{"compound": "ScMn2Si2", "space_group": "I4/mmm, #139", "method": "r²SCAN", "magnetic moment [μB per atom]": 0.89}